Simulation summary

[r²SCAN ΔSCF on r²SCAN+rVV10 geometries] clean (110) surface of NiAl, C atom (bonded to 2 C and O) of intact adsorbed phenol, adsorption density 1.08 nm⁻² (remark: not checked against measurements): core-level C 1s binding-energy shift (relative to C bonded to O and 2 C in gaseous phenol, after adding the adsorbate-free surface's work function) = -0.86 eV, initial-state part of the C 1s shift (relative to C bonded to O and 2 C in gaseous phenol, after adding the adsorbate-free surface's work function) = 1.32 eV, final-state (screening) part of the C 1s shift (relative to C bonded to O and 2 C in gaseous phenol, after adding the adsorbate-free surface's work function) = -2.18 eV
[r²SCAN ΔSCF on r²SCAN+rVV10 geometries] bare Co(0001), C atom (bonded to 2 H and 2 C; one of 2 alike) of intact adsorbed BuNH2, coverage 1.19 per nm² (remark: not checked against measurements; the hole is probably overscreened in this small cell): core-level C 1s binding-energy shift (relative to C bonded to 2 H and 2 C in gaseous BuNH2, a mean over 2 such atoms, after adding the adsorbate-free surface's work function) = -0.50 eV, final-state (screening) part of the C 1s shift (relative to C bonded to 2 H and 2 C in gaseous BuNH2, a mean over 2 such atoms, after adding the adsorbate-free surface's work function) = -1.86 eV
[PBEsol ΔSCF on HSE06 geometries] nitrided 4H-SiC(11-20)/SiO2 stack, C atom (bonded to 4 Si at 1.86 to 1.93 Å; 3.7 Å from the defect's centre; 3.8 Å into the 4H-SiC from the interface) at interstitial H (charge -1; 6.8 Å into the 4H-SiC from the interface) in a stack (remark: atoms' shifts narrowly missed their lab check; one small model of the interface): C 1s BE shift vs. the same atom without the defect = -0.52 eV, ΔE_B^initial(C 1s) vs. the same atom without the defect = -0.48 eV, final-state contribution to the C 1s core-level shift relative to the same atom without the defect = -0.04 eV
[HSE06 ΔSCF on r²SCAN+rVV10 geometries] α-cristobalite SiO2(101) surface with 4.9 single silanol groups per nm², C atom (bonded to 3 H and C; one of 2 alike) of intact adsorbed InMe2(OiPr), adsorption density 0.61 nm⁻² (remark: not checked against measurements; at best metastable, as a reacted form is lower): core-level C 1s binding-energy shift (relative to C bonded to 3 H and C in gaseous InMe2(OiPr), a mean over 2 such atoms) = 0.15 eV
[PBEsol ΔSCF on r²SCAN+rVV10 geometries] bare β-Ga2O3 (010) surface, C atom (in CH3AlCl; bonded to 3 H and Al) of reacted AlMe2Cl (split into CH3AlCl (on Ga and O) and CH3 (on Ga)), adsorption density 0.73 nm⁻² (remark: not checked against measurements; the surface is metastable, as it has a lower form; other products may be lower): C 1s BE shift from the vapor-phase Me2AlCl value for C with bonds to 3 H and Al = -0.60 eV
[r²SCAN ΔSCF on r²SCAN+rVV10 geometries] adsorbate-free Ru (0001) facet, C atom (bonded to 2 H, N and C; one of 8 alike) of intact adsorbed Hf(NEt2)4, adsorption density 0.63 nm⁻² (remark: not checked against measurements): core-level C 1s binding-energy shift (relative to C bonded to 2 H, N and C in gaseous Hf(NEt2)4, a mean over 8 such atoms, after adding the adsorbate-free surface's work function) = -0.05 eV, initial-state part of the C 1s shift (relative to C bonded to 2 H, N and C in gaseous Hf(NEt2)4, a mean over 8 such atoms, after adding the adsorbate-free surface's work function) = 2.03 eV, final-state (screening) part of the C 1s shift (relative to C bonded to 2 H, N and C in gaseous Hf(NEt2)4, a mean over 8 such atoms, after adding the adsorbate-free surface's work function) = -2.08 eV
[PBEsol ΔSCF on r²SCAN+rVV10 geometries] hydroxyl-terminated α-Al2O3(0001) at a bridging OH coverage of 15.3 nm⁻², C atom (in a molecule with no bond to the surface; bonded to 3 H and N; one of 10 alike) of intact adsorbed Ta(NMe2)5, adsorption density 0.73 nm⁻² (remark: not checked against measurements): carbon 1s core-level binding-energy shift relative to C bonded to 3 H and N in gaseous Ta[N(CH3)2]5 = -0.84 eV
[PBEsol ΔSCF on r²SCAN+rVV10 geometries] unfunctionalized (10-10) face of ZnO in the wurtzite structure, C atom (in C6H18N3Zr; bonded to 3 H and N; one of 6 alike) of the adsorbed product of the step Zr(NMe2)4 → Zr(NMe2)3* + NMe2*, adsorption density 0.75 nm⁻² (remark: not checked against measurements; the product may have lower forms): ΔE_B C 1s relative to Zr(NMe2)4 in the gas phase, C with 3 H and N neighbours, averaged over 8 atoms = 0.32 eV
[r²SCAN ΔSCF on r²SCAN+rVV10 geometries] clean (111) surface of Cu2O, C atom (in C4H10Ga; bonded to 3 H and C; one of 2 alike) of reacted GaEt3 (split into C4H10Ga (on O) and C2H5CuO (with CuO from the slab, with no bond to the surface)), adsorption density 0.81 nm⁻² (remark: not checked against measurements; another termination may be more stable; the surface is metastable, as it has a lower form; includes a rearrangement of the slab; other products may be lower): C 1s binding energy shift relative to C bonded to 3 H and C in gas-phase GaEt3 = -0.79 eV, initial-state part of the C 1s shift (relative to C bonded to 3 H and C in gaseous GaEt3) = 0.85 eV, C 1s CLS, final-state part, vs. C bonded to 3 H and C in GaEt3(g) = -1.64 eV
[r²SCAN ΔSCF on r²SCAN+rVV10 geometries] hydroxylated m-HfO2(-111) with terminal and bridging OH coverages of 2.3 and 2.3 nm⁻², C atom (bonded to 2 H and 2 C; one of 2 alike) of intact adsorbed BuNH2, adsorption density 0.76 nm⁻² (remark: not checked against measurements): core-level C 1s binding-energy shift (relative to C bonded to 2 H and 2 C in gaseous BuNH2, a mean over 2 such atoms) = -0.27 eV, initial-state part of the C 1s shift (relative to C bonded to 2 H and 2 C in gaseous BuNH2, a mean over 2 such atoms) = 0.68 eV, final-state (screening) part of the C 1s shift (relative to C bonded to 2 H and 2 C in gaseous BuNH2, a mean over 2 such atoms) = -0.95 eV
[r²SCAN ΔSCF] 4H-SiC, interstitial fluorine atom neighboring a silicon vacancy, 4H polytype, charge -3, on the Si site with 4 C at 1.88 to 1.89 Å, atom: C with 1 F at 1.42 Å and 3 Si at 1.86 to 1.89 Å, 1.4 Å from the defect (remark: such values missed their lab check): ΔE_B(C 1s) relative to the same site in the perfect lattice = 0.56 eV, ΔE_B(C 1s) relative to the perfect-crystal C site average = 0.54 eV, initial-state component of the carbon 1s XPS chemical shift, referenced to the same crystallographic site in the defect-free host = 0.36 eV, final-state relaxation contribution to the C 1s BE shift from the perfect-lattice value at the same site = 0.20 eV
[r²SCAN ΔSCF on r²SCAN+rVV10 geometries] adsorbate-free Mo (110) facet, C atom (bonded to 3 C and Ru) of intact adsorbed Ru(EtCp)2, adsorption density 0.89 nm⁻² (remark: not checked against measurements; partly dissociated, with a bond stretched by over 18%): core-level C 1s binding-energy shift (relative to C bonded to 3 C and Ru in gaseous Ru(EtCp)2, after adding the adsorbate-free surface's work function) = -0.48 eV, initial-state part of the C 1s shift (relative to C bonded to 3 C and Ru in gaseous Ru(EtCp)2, after adding the adsorbate-free surface's work function) = 1.63 eV, final-state (screening) part of the C 1s shift (relative to C bonded to 3 C and Ru in gaseous Ru(EtCp)2, after adding the adsorbate-free surface's work function) = -2.11 eV